Calculated properties

crystal & space group & case & method & result \\
\hline
AuNi$_{2}$PtSc$_{4}$(10$\bar{1}$0) & R$\bar{3}$m, rhombohedral & film 3.9 angstroms in thickness & r2SCAN meta-GGA & work function 3.12 eV \\
CoRh$_{5}$La$_{8}$ & I$\bar{4}$, tetragonal & rhodium-site manganese (site 1 of 2), 1/10 substitution & PET-OMat-S (machine-learned potential) & substitution energy 2.79 eV \\
Sb$_{4}$Se$_{4}$TeS & C2/m, monoclinic & - & rev-vdW-DF2 & bulk modulus 37 GPa \\
Mn2Hg5 & P4/mbm & - & r2SCAN+rVV10 & net moment 1.19 μB per atom \\
Hf$_{2}$ScYP$_{4}$ & P2/m, monoclinic & neutral nitrogen in an interstitial position, 32 atoms/cell & r2SCAN meta-GGA & density of states within about 0.4 eV of the Fermi level 0.297 states/eV per atom \\
CuMn$_{2}$As$_{2}$O$_{8}$ & P$\bar{1}$, triclinic & - & r2SCAN meta-GGA & largest spin moment on one atom 4.302 μB \\
Al$_{5}$Co$_{4}$Ru & - & thin film exposing the (101) face, slab thickness ca. 11 Å, Miller indices {510} referred to the underlying cubic lattice & DFT (PBEsol) & lattice constant a 2.861 Å; lattice constant b 14.55 Å; mean distance to the nearest neighbour 2.429 Å; height between the outermost atoms 10.54 Å \\
PdRbCsSe$_{2}$(100) & Imm2, orthorhombic & film 11.5 angstroms in thickness & r2SCAN meta-GGA & electron affinity 2.40 eV \\